Calculated properties

[PET-OMAD-S (machine-learned potential)] chalcopyrite cadmium germanium phosphide: formation energy = -0.10 eV atom⁻¹ [expt.: formation enthalpy = -97.2 kJ/mol, or -0.252 eV/atom]